First-principles data

Calculations on Tb6FeBi2 [P-62m] with r2SCAN+rVV10 yield a largest spin moment within a sphere without 4f moments of 2.68 μB.
Calculations on Ba3NdRu2O9 [P6_3/m] with r2SCAN yield a largest spin moment within a sphere without 4f moments of 1.35 μB and a best other order less best altermagnet of -90 meV per magnetic atom.
With r2SCAN, we obtain for ErCo4B4 [P4_2/nmc] a largest spin moment within a sphere without 4f moments of 0.63 μB and a best other order less best altermagnet of -30 meV per magnetic atom.
With r2SCAN, we obtain for Er2Ru2O7 pyrochlore a largest spin moment within a sphere without 4f moments of 1.18 μB.
Calculations on Ba2NdRuO6 [C2/m] with r2SCAN yield a largest spin moment within a sphere without 4f moments of 1.60 μB.
Calculations on Tm3FeSi3 [C2/m] with r2SCAN yield a largest spin moment within a sphere without 4f moments of 2.21 μB.
Calculations on BaHo2CoO5 [Pnma] with r2SCAN+U yield a largest spin moment within a sphere without 4f moments of 2.49 μB and a best other order less best altermagnet of -0.9 meV per magnetic atom.
With r2SCAN, we obtain for Sm6Co2Ga [Immm] a largest spin moment within a sphere without 4f moments of 1.07 μB.